According to r2SCAN+rVV10//rev-vdW-DF2, the bond-breaking step RuO3* → RuO2* + oxygen adatom on ruthenium (0001) with a preadsorbed CO density of 7.9 nm⁻² (1.02 nm² cell) (remark: the same calculation in rev-vdW-DF2 missed its lab check on clean surfaces' barriers) has an ETS − EIS, with the adsorbed reactant as initial state of 0.13 eV, an ETS − E(separately adsorbed products) of 1.03 eV and a transition-state energy relative to that on the clean surface, both referenced to the gas phase of 0.84 eV.